AgAuCl4 in C2/m by r2SCAN+D3(BJ) (remark: doubtful) => harmonic mean of the directional hole effective masses 1.385 m_e
C₂H₅Cl in P2₁/c, under 1 GPa by rVV10 => wavenumber of the lowest-lying optical phonon at the Brillouin zone centre (negative if imaginary) 37.76 cm^-1
Mn2Au4Ag3 in C2/m by HSE06 => cell volume per atom 17.3 Å³ per atom
In₄B₃P₇ in Imm2 by r2SCAN => lattice parameter a 3.666 angstrom, b lattice parameter 25.67 angstrom, c-axis lattice parameter 5.560 angstrom, density 4.497 g cm⁻³, mean distance to the closest neighbouring atom 2.171 angstrom, shortest P–neighbor distance in the first coordination shell 1.989 angstrom
Lu₂Te₃ in R3̄m by r2SCAN+D3(BJ) => harmonic mean of the directional hole effective masses 0.436 m_e, median energy of optical transitions 4.294 eV
AlMo₄W₂Ti in R3m by r2SCAN => cell volume per atom 15.6 Å³ per atom
Ni₄Pt₃Mn in P4/mmm, +1% (001) biaxial strain, out-of-plane dimension fixed by LDA (remark: not the ground state) => magnetization M 0.65 μB per atom
CuFeC₅N₆O in I4mm by LAK => maximum local spin moment 0.737 μB
Pt₆Fe₅Mn in Cmmm by PBEsol (remark: not the ground state; without LO-TO splitting) => maximum zone-center phonon frequency (no LO-TO splitting) 269 cm^-1
RuCaBa₂Se₆ in I4/m, (001) in-plane biaxial strain of -2.4% by HSE06 => computed energy band gap 1.10 eV
ScInAl2N4 in C2/m by PBEsol => Debye characteristic temperature from elastic data 780.4 K
Pb2SSe, sheet by r2SCAN (remark: doubtful) => electron affinity 2.69 eV
Al₄In₂As₅Sb in P3m1, under 8 GPa by r2SCAN => cell volume per atom 23.3 Å³ per atom
MnTa₂Se₄ in C2/m, ++− spin pattern by r2SCAN => average DOS within approximately ±0.4 eV of the Fermi level 0.284 states/eV per atom, electron spin polarization in an energy window around EF 4.63 %, maximum local spin moment 4.294 μB, energy difference ΔE with respect to the FM-initialised solution -19.32 meV per Mn atom
AlB₂N₃ in P6₃/m by rVV10 => formation enthalpy -1.11 eV atom⁻¹
C5H8Te3 in C2/c by evGW0@r2SCAN => computed lowest direct band-gap energy E_dir 2.471 eV